Computed values

Q: What does r2SCAN+rVV10 give for a bilayer of GaSe-type GaInS2 (S-Ga-In-S from the bottom) on HfSe2 with its upper layer shifted 1/6 of the cell's long diagonal from AbC CbbC stacking (site letters ordered from the bottom, upper-case letters for anions, strained to a shared in-plane lattice, AbC AccA configuration at 1/3) (remark: not checked against measurements)?
A: The energy relative to AbC AccA stacking is 47.21 meV per unit cell, the interlayer distance between facing atomic planes is 3.503 Å and the change in electrostatic potential from the bottom vacuum to the top vacuum is -303.5 mV.

Q: What does DFT-r2SCAN give for NiSi (MnP-type), (101) twin boundary, Co on Ni site (areal solute density 1/1.01 nm⁻²) (remark: not checked against measurements)?
A: The E_seg at the most stable segregation site, relative to a substitutional site in bulk NiSi (negative if bound) is 0.08 eV.

Task: estimate the DFT-HSE06 result for a missing nitrogen atom with 2 added hydrogen atoms near the Al0.25Ga0.75N(0001)/Al2O3 interface (1.5 Å from the Al2O3/Ga-face Al0.25Ga0.75N(0001) interface (interface 1), on the Al0.25Ga0.75N side) (remark: one site in one model; its depth differs with its charge).
Answer: total spin magnetization in charge state +3 0.00 μB

Q: What does DFT-HSE06 give for C replacing O near the interface of an amorphous Al2O3 layer on amorphous InGaZnO4 (depth in a-InGaZnO4 = 3.5 Å, relative to interface 2) (remark: one site in one model; shallow levels aren't counted; includes a wider rearrangement of the stack)?
A: The most stable charge state over the full E_F range of the a-InGaZnO4 bandgap is 6 e.

Task: estimate the DFT-r2SCAN result for a Zn atom (bonded to 4 O; 3.98 Å from the defect) at an O vacancy holding two H (charge 0; as two H on metals; the missing O was bonded to 4 Zn; nearest metals Zn at 2.0 Å, Zn at 2.1 Å, Zn at 2.4 Å, Zn at 2.8 Å and Zn at 2.9 Å) in amorphous gallium zinc oxide with an atomic Ga:Zn ratio of 1:5 (remark: not checked against measurements; a learned potential made the glass; includes a lasting rearrangement of the glass; with the core hole its sign may differ).
Answer: ΔE_B(Zn 1s, initial state) with respect to the pristine-film Zn average -0.42 eV and Zn 1s binding energy shift in the initial-state approximation, relative to the same atom without the defect -0.10 eV

Q: What does r2SCAN+rVV10//rev-vdW-DF2 give for SiH3SiH2 adsorbed on Co/Si-terminated CoSi(100) precovered with 3.2 Me-amd per nm² (1.56 nm² cell, Me-amd: N,N'-dimethylacetamidinate) (remark: the same calculation in rev-vdW-DF2 missed its lab check on clean surfaces; the layer has a lower arrangement that the search missed; the slab's lower magnetic state isn't used; the clean surface's cell may differ in width)?
A: The change in E_ads with respect to the pristine surface (positive = less strongly bound) is 2.00 eV.

Q: What does RPBE + harmonic transition-state theory on rescaled r2SCAN geometries and vibrations give for F migration by the interstitial mechanism in Ti2CN (I41/amd) (at rest F takes a site of N and pushes that atom out, in the fastest direction, along [001], under 1 bar each of HF and H2, as if the solution stayed dilute and no compound formed) (remark: not checked against measurements; the lowest interstitial has a host atom off its site, which may take a high barrier to reach; in the undisturbed crystal it would dissolve less, bind to vacancies much more strongly and perhaps move faster; reaching this path from the most stable site may cost more)?
A: The log10 P (permeability in atoms/m/s, T = 100 °C) is -65.1, the log10 P (permeability in atoms/m/s, T = 400 °C) is -28.3 and the log10 P (permeability in atoms/m/s, T = 800 °C) is -11.2.

Task: estimate the DFT-r2SCAN result for an α-In2Se3-type Al2Se3 monolayer (in a form with sixfold metals and the middle anion off-centre, on its own relaxed lattice) (remark: not checked against measurements).
Answer: relative energy with respect to the polar structure 126.32 meV per 5-atom cell

Task: estimate the RPBE//rev-vdW-DF2 result for HCOOH* → HCO* + OH* over Ru(0001) precovered with 1,3-cyclohexadiene at 1.9 nm⁻² (1.59 nm² cell, chd: 1,3-cyclohexadiene) (remark: any barrier to entering the layer is left out).
Answer: TS energy vs. gas-phase reactant 0.60 eV

Task: estimate the harmonic transition-state theory on r2SCAN+rVV10//rev-vdW-DF2 result for SiHCl3(ads) → SiHCl2(ads) + Cl(ads) on Si-terminated Mo3Si(110), N(CH3)2-precovered at 3.7 nm⁻² (simulation cell of 1.35 nm² in the surface plane) (remark: the same calculation in rev-vdW-DF2 missed its lab check on clean surfaces' barriers; the barrier may be too high, as the path starts above the reactants' lowest state; the search may have missed a lower arrangement of the layer; a lower path may have been missed; DFT didn't follow the whole path).
Answer: log10 k_f(200 °C) in s⁻¹ 0.1, log10 k_f(300 °C) in s⁻¹ 2.1, log10 k_f(400 °C) in s⁻¹ 3.5 and log10 γ (reaction probability per gas-phase collision with the surface, no blocking by the layer, 300 °C) -10.9

Q: What does ωB97M-V/SMD//B3LYP-D4 give for H2O + TiF3(NH2) → NH3 + TiF3(OH) (in water) (undissociated solutes at 1 mol L⁻¹ in pure water, no explicit solvent molecules) (remark: checked against only a few measurements)?
A: The ΔG at 25 °C is -52.6 kJ/mol and the electronic energy difference ΔE_el (products minus reactants) is -44.9 kJ/mol.

Task: estimate the DFT-PBEsol result for the band of the antisymmetric deformation of CH3 bonded to C (2 modes per cell) at the reacting site after the step Pt(MeCp)Me3 → Pt(MeCp)Me2* + Me* on clean Mo(110) (lateral cell size 1.1 nm²) (remark: such values missed their lab check in r2SCAN+rVV10; other bonds also changed, which the equation doesn't show; the product may have lower forms).
Answer: intensity-weighted harmonic frequency ΣI_iω_i/ΣI_i 1396 cm^-1

Task: estimate the harmonic transition-state theory on r2SCAN+rVV10//rev-vdW-DF2 result for bond scission in HCOOH* to give HCO* and OH* on Ir(211) with a pre-existing CH2CHCH2 adlayer of density 1.8 nm⁻² (simulation cell of 1.09 nm² in the surface plane) (remark: the same calculation in rev-vdW-DF2 missed its lab check on clean surfaces' barriers).
Answer: log10 k_f(200 °C) in s⁻¹ 7.2, log10 k_f(300 °C) in s⁻¹ 8.1, log10 k_f(400 °C) in s⁻¹ 8.7 and 300 °C reverse rate constant per site at unit coverages, log10(k/s⁻¹) 0.4

Task: estimate the PBE0-D3(BJ) on r2SCAN+rVV10 geometries result for the reaction Hf-O + HF → Hf-F + H-O of one molecule with one Hf-O bond in La2Hf2O7 glass (at one 2.3 Å bond picked as typical, with the attacked Hf bonded to 7 O, and the leaving O to 3 Hf and 2 La at angles of 80°, 93°, 99° and 159° to the bond) (remark: a learned potential made the glass).
Answer: theoretical HOMO–LUMO gap at Γ of the initial molecule-free cell 6.05 eV

Q: What does r2SCAN ΔSCF on r2SCAN+rVV10 geometries give for an O atom (in C4FeO4; bonded to C; 3.8 Å above the adsorbate-free surface's top heavy atom; one of 2 alike) of the adsorbed product of the step Fe(CO)5 → Fe(CO)4* + CO on α-Al2O3 (0001) (hydroxylated, bridging OH: 15.3 nm⁻²) (at a coverage of 0.73/nm²) (remark: not checked against measurements; the product may have lower forms)?
A: The initial-state term of the O 1s core-level binding-energy shift relative to O with an C neighbour in gaseous Fe(CO)5, averaged over 5 such atoms is -1.75 eV.

Task: estimate the PBEsol on HSE06 geometries result for a missing P atom complexed with interstitial H in zinc-blende GaP (#216) (charge -1, spin 1/2, about Cs symmetry, nucleus: P with 4 Ga at 2.35 to 2.40 Å, 2.4 Å from the atom with the most spin).
Answer: ∫(ρ↑ − ρ↓) dV over the atom's Voronoi cell 0.070 electrons

Q: What does DFT-HSE06 give for oxygen interstitial near the heterointerface of an amorphous Al2O3 film on amorphous In3GaZn2O8 (located 7.3 Å from interface 2 within a-In3GaZn2O8, at q = +2 bonded to 1 In + 1 O + 1 Zn, at q = -2 bonded to 2 In + 2 Zn) (remark: one site in one model; the glass itself may hold the carrier; this method missed its lab check)?
A: The (0/-2) charge transition level above the a-In3GaZn2O8 VBM is 1.74 eV, the CTL (0/-2) depth below the a-In3GaZn2O8 CBM is 0.53 eV, the (0/-2) charge transition level above the a-Al2O3 VBM is 2.20 eV and the CTL (0/-2) depth below the a-Al2O3 CBM is 3.24 eV.

Task: estimate the r2SCAN+rVV10 result for a short-circuited Pt(111)/wurtzite AlN(0001)/Pt(111) capacitor (8 cation planes thick, fcc Pt strained to fit the film, abrupt single-domain model, with 1/3 N removed and 1/3 O added for each outermost cation at its top interface, polarized toward the top interface, at the interface that the polarization points away from) (remark: not checked against measurements; an electrode reconstructed).
Answer: area-normalised count of contacts from film nitrogen to electrode platinum 12.0 per nm², shortest N(film)–Pt(electrode) distance 2.17 Å, average N(film)–Pt(electrode) contact distance 2.18 Å, area-normalised count of contacts from film aluminum to electrode platinum 28.0 per nm², shortest Al(film)–Pt(electrode) distance 2.76 Å and average Al(film)–Pt(electrode) contact distance 3.00 Å

Task: estimate the transition-state theory on RPBE result for a single Al adatom on Fe(100) (remark: the same calculation in r2SCAN+rVV10 missed its lab check on barriers).
Answer: hopping rate per path in the easiest direction at 25 °C 4.9 s⁻¹, hopping rate per path in the easiest direction at 100 °C 1300 s⁻¹, hopping rate per path in the easiest direction at 250 °C 750000 s⁻¹ and hopping rate per path in the easiest direction at 400 °C 2.5e+07 s⁻¹

Q: What does DFT-PBEsol give for the band of the Si-O stretch of O bonded to Si and W (mixed with the W-O stretch of O bonded to Si and W; one mode per cell) at the reacting site after the step O-SiMe3* + WF6 → O-WF5* + SiMe3F (earlier: SiMe3(NMe2) binds at O-H and loses NMe2 as HNMe2) on α-cristobalite SiO2(101) with 4.9 single silanols per nm² (1.6 nm² cell) (remark: such values missed their lab check in r2SCAN+rVV10; the product may have lower forms)?
A: The ν̃_harm is 1008 cm^-1.

Q: What does RPBE on rescaled r2SCAN geometries give for a free-standing 0.49 nm diameter [2-1-10] nanowire of Pt2Al3 (P-3m1) (5 atoms per repeat, as Al3Pt2) (remark: not checked against measurements; partly reconstructed from the ideal cut)?
A: The energy ΔE above the bulk crystalline phase (T = 0 K) is 1.208 eV atom⁻¹ and the excess energy per unit nominal surface area at 0 K is 1.45 J m-2.

Q: What does HISS give for interstitial Fe in wurtzite GaN (net magnetization 4 μB (q = +2), 3 μB (q = +1)) (remark: such values missed their lab check)?
A: The vertical photoluminescence energy for electron capture at charge +2 is 1.18 eV, the vertical photoionization energy for electron emission from charge state +1 is 2.61 eV, the vertical emission energy for radiative hole capture at charge state +1 is 1.45 eV and the vertical optical transition energy for hole ionization at q = +2 is 2.88 eV.

Task: estimate the DFT-r2SCAN result for S bound to the Ti vacancy in TiC (#225) (S adjacent to 5 Ti and 6 C, with off-site displacement of host C) (remark: rough, from a coarse k-mesh).
Answer: Ω_rel 6.6 Å^3

Task: estimate the DD-r2SCAN result for Ca on the Ga site complexed with Fe on the Ga site in β-Ga2O3 (energetically preferred configuration in each charge state) (remark: not checked against measurements).
Answer: ε(0/-1) − E_v 1.62 eV, pressure dependence of the (0/-1) level above E_V, d(E_T − E_V)/dP 21 meV/GPa and shift per unit pressure of the (0/-1) trap depth measured from the conduction band edge, E_C − E_T 24 meV/GPa